DFT results

ordered Sn₀.₂Si₀.₈C (P3m1), at p = 3 GPa
functional: GW (G0W0 from PBE)
theoretical minimum direct band gap: 3.028 eV

HfGe₃O₈ (C2/m)
functional: HSE06
theoretical minimum direct band gap: 3.845 eV